According to DFT-r2SCAN, the (11-22) surface of Nb5GaGe3 (space group P63/mcm) has a work function of 4.32 eV.
According to DFT-r2SCAN, the (0001) surface plane of rhombohedral Hf$_3$C$_2$Sb$_2$ (space group R$\bar{3}$m) has a work function of 4.71 eV.